Calculated properties

Compound & Symmetry & System & Functional & Remark & Result \\
\hline
underdense amorphous InGaZnO$_4$ of density 4.75 g/cm³ & - & O atom (bonded to 1 In, 1 Ga and 2 Zn; 2.98 Å from the defect) at an O vacancy holding two H (charge 0; as two H on metals; the missing O was bonded to 1 Ga and 2 Zn; nearest metals Ga at 1.8 Å, Zn at 2.0 Å, Zn at 2.8 Å, In at 2.9 Å and Ga at 3.7 Å) & r2SCAN & such values missed their lab check; a learned potential made the glass & quadrupole coupling C_Q of ¹⁷O 1.38 MHz; field-gradient asymmetry η 0.69 \\
alpha-quartz silicon dioxide & P3$_2$21 & P$_{O}$ center, charge +1, spin 1, about C1 symmetry, nucleus: O with 2 Si at 1.60 to 1.63 Å, 3.02 Å from the atom with the most spin & PBEsol on HSE06 geometries & the ground state is unsure & isotropic ¹⁷O hyperfine coupling a -10.1 MHz; axial ¹⁷O hyperfine coupling b (A∥ = a + 2b) -3.31 MHz; quadrupole coupling eQVzz/h of ¹⁷O -4.54 MHz; net spin on the atom (in its Voronoi cell) 0.048 electrons \\